Task: estimate the r2SCAN ΔSCF on r2SCAN+rVV10 geometries result for a Cl atom (bonded to 3 Ta of the surface; one of 2 alike) of the adsorbed product of the step SiH2Cl* → SiH2* + Cl* (earlier: SiH2Cl2 dissociates at its bond to Cl) on pristine tantalum (110) substrate (coverage 0.81 per nm²) (remark: its lab check passed, but had no case like this; the product may have lower forms).
Answer: Cl 2p3/2 BE (vs. EF, one-point calibration to experiment) 199.72 eV

Q: What does HSE06-D3(BJ)//r2SCAN+rVV10 give for a neutral S atom on Ge's site in H-covered Ge(110) (1.36 nm² cell) (remark: r2SCAN+rVV10 missed its lab check; its electronic state is in doubt)?
A: The E_seg, sixth layer → top layer, with the top-site H released as ½ H2 gas (negative = favourable) is -1.31 eV.

Q: What does r2SCAN on HSE06 geometries give for Nb substituting for Hf neighboring an O vacancy (NbHf–VO) in m-hafnium oxide (charge +2, spin 1/2, on the O site with 3 Hf at a mean 2.08 Å, about C1 symmetry, nucleus: Nb with 6 O at 1.92 to 2.24 Å, part of the defect and with the most spin)?
A: The Voronoi atomic spin population ρ is 0.501 electrons.

Q: What does PBEsol ΔSCF on HSE06 geometries give for an O atom (bonded to 2 Si at 1.65 to 1.67 Å with an angle of 170°; 1.4 Å from the defect's centre; 2.5 Å into the amorphous Si4O5N2 from the interface) at an O vacancy with added F (charge 0; spin moment 1 μB; 2.1 Å into the amorphous Si4O5N2 from the interface) in a stack of Si4O5N2 film on the Si(001) substrate (remark: atoms' shifts narrowly missed their lab check; one small model of the interface; the mean of any spin-split line)?
A: The EB − ⟨EB⟩ for O 1s (average taken inside the amorphous Si4O5N2 without the defect) is 0.26 eV.

Q: What does LAK on r2SCAN+rVV10 geometries give for 2H-MoS2 (P63/mmc) with Br on 2.08% of the S sites (7.7×10²⁰ cm⁻³) (bulk layered crystal, periodic array of neutral dopants, at the undoped r2SCAN+rVV10 lattice, site symmetry 3m, no spin-orbit coupling) (remark: not checked against measurements; another form is close in energy, and other methods may prefer it; one dopant per cell can't show mixed charge states)?
A: The free-carrier-to-dopant ratio n_free/N_dop (carriers in host bands) is 0.00.

Task: estimate the r2SCAN+rVV10 on rev-vdW-DF2 geometries result for an ordered monolayer of the thiol C18H38S (R-SH → RS* + ½ H2, R = octadecyl) on pristine (0001) facet of Ti (5.39 molecules per nm², 2 per cell) (remark: this kind of calculation missed its lab check; r2SCAN+rVV10's magnetism here may be an artefact; such changes were mostly too negative; without spin, though the layer may be magnetic).
Answer: WF shift vs. uncoated substrate -2.38 eV

Task: estimate the harmonic transition-state theory on rev-vdW-DF2 result for the reaction AlCpI* → AlI* + (Cp)* on Al-terminated NiAl(100) (remark: this method missed its lab check on barriers; an adsorbate's ring lies on the surface, and has nearly left its metal; the barrier may be far too high, as the path may not begin at the reactant's lowest pose; further bonds break past the saddle).
Answer: base-10 logarithm of the forward reaction rate constant in s⁻¹ at 200 °C 6.9, base-10 logarithm of the forward reaction rate constant in s⁻¹ at 300 °C 8.0 and base-10 logarithm of the forward reaction rate constant in s⁻¹ at 400 °C 8.8

Task: estimate the HSE06 (partly with r2SCAN force constants) + T-matrix and Boltzmann transport result for Pd on C's site in 4H-SiC (P63mc) (4H polytype, hexagonal (h) C site, neutral, averaged over directions) (remark: the same calculation in r2SCAN missed its lab check; rough, as it's largely extrapolated to long waves; from a small supercell, whose images affect the defect strongly).
Answer: phonon thermal conductivity at 300 K and a defect density of 1 × 10²¹ cm⁻³ 45.5 W/(m·K)

Q: What does r2SCAN with a full core hole give for the mean spectrum of 56 random O atoms in amorphous In-Ga-Zn oxide (In:Ga:Zn = 2:1:2) (defect-free, 1 eV broadening, energy scale calibrated to ZnO's measured peak) (remark: not checked against measurements; a learned potential made the glass)?
A: The absorption cross-section at the only O K-edge peak is 0.92 Mb.

Q: What does ωB97M-V/SMD//B3LYP-D4 give for the aqueous oxidation of the Si-H bond of Si(OSiH3)(SiH3)2-H (a cluster model of silicon's native oxide) by H2O2 with F⁻ (3 further explicit waters, etchant at 1 mol/L, its parts already together, multistep oxidation) (remark: this method missed its lab check; the change with temperature is unreliable)?
A: The ΔG‡ at 80 °C (maximum rise in G from the reactants or any prior minimum) is 108.9 kJ mol⁻¹ and the log10 of the Eyring rate constant per bond (s⁻¹) at 80 °C and 1 M preassociated etchant is -3.2.

Task: estimate the LDA + Kubo-Greenwood on PBEsol geometries result for randomly distributed Ru_Al substitutional defects in scandium trialuminide (Pm-3m) (5.8 per 100 lattice sites, or 8% of the Al sites, atoms at rest, averaged over directions).
Answer: residual electrical resistivity 114 uOhm cm and residual resistivity per unit defect concentration 20 μΩ cm per % of sites

Task: estimate the optB86b-vdW on r2SCAN geometries result for La substituting for Ti (LaTi) in dititanium nitride (P42/mnm) (remark: not checked against measurements).
Answer: defect formation energy of dissolved La, chemical potentials fixed by bulk La and bulk Ti 4.12 eV

Task: estimate the harmonic transition-state theory on optB88-vdW//rev-vdW-DF2 result for the reaction H2* + F* → HF* + H* on Si-terminated ZrSi2(021) (axes c < a < b) (remark: the same calculation in rev-vdW-DF2 missed its lab check on barriers).
Answer: log10 of the forward rate constant in site⁻¹ s⁻¹ at 200 °C and unit coverages 1.0, log10 of the forward rate constant in site⁻¹ s⁻¹ at 300 °C and unit coverages 3.1, log10 of the forward rate constant in site⁻¹ s⁻¹ at 400 °C and unit coverages 4.5 and log10(k_rev/s⁻¹) at 300 °C, per site at unit coverages 8.6

Q: What does r2SCAN+rVV10 give for a free-standing (10-10) film of 10 cation layers cut from α (corundum, R-3c) Ga2O3 (indexed on a 5.0 × 5.0 × 13.4 Å cell, bare) (remark: not checked against measurements)?
A: The layer-averaged bond length for cation layer 1 (layer 1 outermost, both faces averaged) is 1.862 angstrom, the layer-averaged bond length for cation layer 2 (layer 1 outermost, both faces averaged) is 1.992 angstrom, the layer-averaged bond length for cation layer 3 (layer 1 outermost, both faces averaged) is 1.972 angstrom, the layer-averaged bond length for cation layer 4 (layer 1 outermost, both faces averaged) is 1.985 angstrom and the layer-averaged bond length for cation layer 5 (layer 1 outermost, both faces averaged) is 1.983 angstrom.

Q: What does TASK give for C on Si's site near the interface of SiO2 on the polar faces of 4H-SiC (1.3 Å into the amorphous SiO2 from interface 2, the C face, (000-1), of 4H-SiC against SiO2, at a site bonded to 4 O) (remark: one site in one model; involves a charge that breaks a bond of the interface's own; the same calculation in HSE06 missed its lab check)?
A: The defect effective U parameter centered on charge state 0 is 1.61 eV.

Q: What does rev-vdW-DF2 give for the reaction Rh(hfac)(CO)2* → Rh(CO)2* + hfac* on Rh(211) precovered with 5.6 CO per nm² (1.78 nm² cell, hfac: hexafluoroacetylacetonate) (remark: this method missed its lab check on clean surfaces' barriers; the barrier may be too high, as the path starts above the reactants' lowest state; DFT didn't follow the whole path; it binds differently on the clean surface; the clean surface's value is doubtful)?
A: The change in transition-state energy from the clean surface, with both energies relative to the gas is 2.07 eV.

Task: estimate the PBEsol ΔSCF on r2SCAN+rVV10 geometries result for a C atom (in a molecule with no bond to the surface; bonded to 2 O and C) of intact adsorbed CF3COOH on (OH + H)/Si(100)-(2×1) (one pair per dimer, all OH on one side of the row) (coverage 0.85 per nm²) (remark: not checked against measurements; the surface is metastable, as it has a lower form; at best metastable, as a reacted form is lower; less sure, as electrons probably drifted into a level that the hole pulls down; a charge-transfer final state, so the main line may lie higher).
Answer: C 1s core-level shift with respect to C bound to 2 O and another C in gaseous CF3COOH -3.26 eV

Task: estimate the r2SCAN-D4/SMD//B3LYP-D4 result for the reaction S(O)2(OH)(OOH) + SiH(GeH3)3 → H2SO4 + SiH(GeH3)2(OGeH3) in aqueous solution (undissociated molecules at 1 mol/L in pure water, no explicit solvent) (remark: checked against only a few measurements).
Answer: G(products) − G(reactants) at 25 °C -412.4 kJ mol⁻¹

Task: estimate the RPBE on r2SCAN geometries result for vacancy-assisted Rh migration in tantalum diboride (P6/mmm) (on Ta's site, paired with a vacancy of Ta) (remark: not checked against measurements).
Answer: impurity–vacancy binding energy (positive if attractive) -0.05 eV

Task: estimate the RPBE on r2SCAN+rVV10 geometries result for a shorted capacitor of polar (Pca21) Hf0.5Zr0.5O2 (001) between Ti-ended TiN(111) electrodes (8 cation planes thick, ordered alloy, rock-salt TiN strained to fit the film, abrupt single-domain model, polarization counted from cubic fluorite, polarized from bottom to top, with one O moved from the film's outermost layer into the electrode at the top interface, one per 79 Å², neutral cell) (remark: the same calculation in r2SCAN+rVV10 missed its lab check; an electrode reconstructed; the defect may be spread over several sites; the film became distorted at an interface).
Answer: ΔE for O transfer (film → electrode) 0.20 eV

Task: estimate the DFT-r2SCAN result for W substituted for Cu at the (211) twin boundary of θ-phase CuAl2 (most stable site, one solute atom per 0.74 nm²).
Answer: closest W-Cu separation at the solute atom 2.49 angstrom, closest W-Al separation at the solute atom 2.53 angstrom and V_Voronoi of the W solute 13.5 Å^3

Task: estimate the DFT-r2SCAN result for a Si atom (bonded to 3 O at 1.66 to 1.74 Å and 1 Ti at 2.78 Å; 1.2 Å from the defect's centre; 2.6 Å into the amorphous SiO2 from the electrode's outer plane) at an O vacancy (1.9 Å into the amorphous SiO2 from the electrode's outer plane) in a stack of amorphous SiO2 between TiN(001) electrodes with 1.7 more O per nm² (remark: one small model of the interface).
Answer: Bader atomic charge QB(Si) in the electronic ground state 2.02 e and change in the atom's electron count on creating its core hole, for bands within about 1 eV of the Fermi level 0.01

Q: What does ωB97M-V/C-PCM//B3LYP-D4 give for the oxidative attack of aqueous H2O2, accompanied by the F⁻ ion, on the Si–Ge bond of the SiGe model cluster SiH(OH)2-GeH3 (3 further explicit waters, etchant at 1 mol/L, its parts already together, multistep oxidation) (remark: this method missed its lab check; ωB97M-V's barriers for Ge and SiGe are far above those from measured etch rates)?
A: The ΔG‡ at 25 °C (maximum rise in G from the reactants or any prior minimum) is 54.4 kJ mol⁻¹ and the log10 of the Eyring rate constant per bond (s⁻¹) at 25 °C and 1 M preassociated etchant is 3.3.

Task: estimate the r2SCAN with semicore states result for an O atom (bonded to 3 Ga and 1 Zn at 1.89 to 2.27 Å) in a-GaZnO (Ga:Zn = 5:1) (defect-free, quenched sample 7) (remark: such values missed their lab check; a learned potential made the glass).
Answer: C_Q(¹⁷O) 4.28 MHz